Simulation summary

When AuP<sub>2</sub> (Cmmm, no. 65) is calculated with r²SCAN, the zz component of the P electric-field-gradient tensor in its principal axis system is -4.40 ×10²¹ V/m² and the EFG asymmetry parameter η at the P site is 0.24. We ran r²SCAN on LaCo3 (R-3m) and found that its interband imaginary permittivity ε″ at 3 eV is 17 and its interband imaginary permittivity ε″ at 5 eV is 5.6. We ran r2SCAN+rVV10 shifted to the HSE06 gap on Cl₆Li₂RbY (R3̄) and found that its static refractive index n(0) is 1.61, its optical dielectric constant is 2.59, its RI at 589 nm is 1.63, its optical anisotropy Δn in the long-wavelength limit is 0.011, its optical anisotropy Δn (589 nm) is 0.012 and its ν<sub>d</sub> is 45. When LaY2RhAl3Si2 (Amm2) is calculated with r²SCAN, the C<sub>abs</sub>/V of a small sphere in water (400–700 nm) is 11 μm²/μm³ and the C<sub>abs</sub>/V of a small sphere in water (700–1350 nm) is 3.7 μm²/μm³. When HfPd<sub>9</sub>Zn<sub>2</sub> (P4/mmm, no. 123) is calculated with r²SCAN, the heat of formation is -0.5 eV/atom. We ran HSE06 on Pa<sub>2</sub>Se<sub>4</sub>I (Ima2, no. 46) and found that its calculated band gap is 1.3 eV. We ran r2SCAN+rVV10 on ordered Cs<sub>1.5</sub>K<sub>0.5</sub>NpSe<sub>3</sub> (C2/m, no. 12) and found that its calculated minimum direct band gap is 0.91 eV and its calculated SOC-corrected band gap is 0.76 eV. When SrTeO<sub>3</sub> (R-3, no. 148) is calculated with r2SCAN+rVV10, the splitting of the top two valence bands is 0.87 eV. We ran r2SCAN+rVV10 on Cu<sub>2</sub>C<sub>3</sub>N<sub>3</sub>H<sub>5</sub>I<sub>2</sub> (P-1, no. 2) and found that its calculated minimum direct band gap with spin-orbit coupling is 2.18 eV. When CeTiO<sub>3</sub>Br (C2/m, no. 12) is calculated with r2SCAN+U, the calculated density is 5.06 g/cc. When YAg<sub>2</sub>BiSe<sub>4</sub> (P2/m, no. 10) is calculated with r²SCAN, the elastic stiffness C11 is 72.1 GPa, the elastic stiffness C12 is 44.6 GPa, the elastic stiffness C13 is 49.6 GPa, the elastic stiffness C22 is 107 GPa, the elastic stiffness C23 is 48.5 GPa and the elastic stiffness C33 is 96.9 GPa. We ran HSE06 on Li<sub>2</sub>MnNpS<sub>4</sub> (P2/m, no. 10) and found that its calculated band gap is 1.8 eV. We ran r2SCAN+U on K<sub>2</sub>NpBr<sub>2</sub>Cl<sub>4</sub> (I4/mmm, no. 139) and found that its mean net atomic charge of K from Bader analysis is 0.91 e, its mean net atomic charge of Np from Bader analysis is 2.26 e, its mean net atomic charge of Br from Bader analysis is -0.66 e and its mean net atomic charge of Cl from Bader analysis is -0.69 e. When Pt<sub>8</sub>Al<sub>2</sub>Sb (C2/m, no. 12) is calculated with r²SCAN, the K<sub>0</sub> is 186 GPa. When Sr<sub>2</sub>CaCu<sub>6</sub>(BO<sub>3</sub>)<sub>6</sub> (C2, no. 5) is calculated with r2SCAN+U, the E_above_hull is 32 meV per atom and the calculated density is 3.99 g/cc. When Be<sub>2</sub>ZnH<sub>6</sub> (Ibam, no. 72) is calculated with r2SCAN shifted to the HSE06 gap, the optical absorption edge at 1 μm⁻¹ (direct transitions only) is 6.27 eV, the calculated absorption threshold measured from the band-gap energy is 0.28 eV, the optical absorption edge at 10 μm⁻¹ (direct transitions only) is 6.81 eV, the α at 589 nm (direct transitions only) is 0.00 per μm and the ideal solar cell efficiency η (thickness L = 0.5 μm, direct absorption) is 0.0 %.